DFT results

1. ordered TiSi₀.₅Ge₀.₅ (P6̄m2, #187): SCAN (remark: doubtful) mean density of states in a window of roughly ±0.2 eV centred on E_F 0.373 states/eV per atom
2. RuCuAl₄ (101) surface (P4/mmm, #123), 10.0-Å-thick slab: LDA (remark: doubtful) mean density of states in a window of roughly ±0.2 eV centred on E_F 0.481 states/eV per atom
3. TiSb₂ (101) surface (I4/mcm, #140), 10.8-Å-thick slab: PBE mean density of states in a window of roughly ±0.2 eV centred on E_F 0.624 states/eV per atom
4. GaAl4, (001) film, about 12 Å thick ({311} on the underlying cubic axes): LDA (remark: doubtful) mean density of states in a window of roughly ±0.2 eV centred on E_F 0.336 states/eV per atom